{"compound": "BaBr6K2", "space_group": "P-1", "method": "r²SCAN", "r2SCAN band gap without spin-orbit coupling [eV]": 2.37}
{"compound": "C10H22N4S2", "space_group": "P21/c", "method": "r²SCAN", "r2SCAN band gap without spin-orbit coupling [eV]": 4.57}
{"compound": "Ca2Ga2S3Se2", "space_group": "P-3m1", "method": "r²SCAN", "r2SCAN band gap without spin-orbit coupling [eV]": 1.33}
{"compound": "LiCrO3F", "space_group": "C2/m", "method": "r²SCAN", "r2SCAN band gap without spin-orbit coupling [eV]": 3.01}
{"compound": "Ga4O7Rb2", "space_group": "P-31m", "method": "r²SCAN", "r2SCAN band gap without spin-orbit coupling [eV]": 3.67}
{"compound": "HPO3", "space_group": "P21/c", "method": "r²SCAN", "r2SCAN band gap without spin-orbit coupling [eV]": 6.28}
{"compound": "C20H30Br2Th", "space_group": "Fmm2", "method": "r²SCAN", "r2SCAN band gap without spin-orbit coupling [eV]": 3.06}
{"compound": "C16H6F4N4", "space_group": "P21/c", "method": "r²SCAN", "r2SCAN band gap without spin-orbit coupling [eV]": 2.87}
{"compound": "F3LiPb", "space_group": "R3c", "method": "r²SCAN", "r2SCAN band gap without spin-orbit coupling [eV]": 4.85}
{"compound": "NaO5PZr", "space_group": "C2/c", "method": "r²SCAN", "r2SCAN band gap without spin-orbit coupling [eV]": 4.68}
{"compound": "Sr2CaUS6", "space_group": "P21/c", "method": "r²SCAN", "r2SCAN band gap without spin-orbit coupling [eV]": 1.21}
{"compound": "PdGa2Br4Cl4", "space_group": "C2/m", "method": "r²SCAN", "r2SCAN band gap without spin-orbit coupling [eV]": 1.67}